At the r2SCAN level, rhombohedral Ni<sub>2</sub>Cu<sub>3</sub> (R-3m, rhombohedral) shows a states at the Fermi level of 0.85 per eV per atom.

At the r2SCAN level, orthorhombic Ti<sub>6</sub>RhZn<sub>5</sub> (Immm, orthorhombic) shows a shear modulus of 47.0 GPa, a Young's modulus of 125 GPa, a Poisson ratio of 0.33, a density of 6.52 g/cm³, a hydrostatic bulk modulus of 126 GPa and a universal anisotropy index of 3.6.